Simulation summary

With HSE06, we obtain for Ag4CuAuNb2Te8 (space group I-4m2) a calculated band gap of 1.65 eV.
Calculations on C₂₄H₂₀Si (space group P4̄2₁c, tetragonal) (biaxial ε_∥ = +0.5%, (110) plane) with rVV10 (remark: doubtful: the cell isn't fully relaxed) yield a calculated smallest valence-to-conduction band gap at the same k-point of 3.953 eV.